r²SCAN+rVV10 run on α-cristobalite SiO2(101) with 4.9 single silanols per nm², Mo atom (in C2H5Cl3Mo; bonded to C and 3 Cl, and to O of the surface) of the adsorbed product of the step O-MoCl4* + BEt3 → O-MoEtCl3* + BEt2Cl (earlier: MoCl5 binds at O-H and loses Cl as HCl), coverage 0.61 per nm² (remark: the product may have lower forms) finished: interatomic distance between bonded Mo and C atoms = 2.12 angstrom, interatomic distance between bonded Mo and Cl atoms = 2.31 angstrom, adsorbate–surface Mo–O bond length = 1.81 angstrom, height relative to the topmost heavy atom of the surface before adsorption = 1.5 angstrom
r²SCAN+rVV10 run on gaseous hexacarbonylmolybdenum (Mo(CO)6), Mo atom (bonded to 6 C), isolated molecule finished: interatomic distance between bonded Mo and C atoms = 2.05 angstrom